Computed values

When TaRh3Co3Al (space group Amm2) is calculated with PBEsol, the cell volume per atom is 13 Å³ per atom. We ran PBEsol on a neutral Co vacancy defect in Zr4CoGa (space group P4/mcc) (24-atom cell, from the pure elements) and found that its formation energy is 2.0 eV. When the Ga2Al (001) surface (space group P4/mmm) (6.1 Å film) is calculated with PBEsol, the DOS near E_F (about ±0.2 eV) is 0.427 states/eV per atom. We ran r²SCAN on Na substituting for Ti (6-fold site) in TiO (space group P-62m) (1 in 18) and found that its lattice parameter a is 5.001 angstrom, its cell length c is 2.863 angstrom, its average distance from the dopant site to its 6 nearest neighbors is 2.175 angstrom and its atomic volume change ΔΩ/Ω_0 is 0.764 %.